Computed values

compound	system	method	remark	energy relative to AcBbA BaAcB stacking [meV per unit cell]	d_int (distance between the layers' facing atomic planes) [Å]
bilayer of α-In2Se3 (fourfold side down) on α-In2Se3 (fourfold side up) midway between AcBbA BaAcB and AcBbA CbBaC stacking	stacking sequence read from the bottom up, capital letters denote anions	rev-vdW-DF2	not checked against measurements; sensitive to the choice of valence shells	15.60	3.172
bilayer of α-In2Se3-type Ga2Se3 (fourfold side down) on α-In2Se3-type Ga2Se3 (fourfold side up) midway between AcBbA BaAcB and AcBbA CbBaC stacking	stacking sequence read from the bottom up, capital letters denote anions	rev-vdW-DF2	not checked against measurements; sensitive to the choice of valence shells	12.48	3.338
bilayer of α-In2Se3-type Ga2S3 (fourfold side down) on α-In2Se3-type Ga2S3 (fourfold side up) midway between AcBbA BaAcB and AcBbA CbBaC stacking	stacking sequence read from the bottom up, capital letters denote anions	optB86b-vdW	not checked against measurements; sensitive to the choice of valence shells	13.12	3.244